Simulation summary

DFT (r2SCAN) run on Au2Pd7Ta3 (I4/mmm, No. 139) finished: ρ × λ (worst axis) = 44.2 ×10⁻¹⁶ Ω m²
hybrid DFT (HSE06) run on CRuSnY2 (P4/mmm, No. 123) finished: calculated energy band gap = 0.0 eV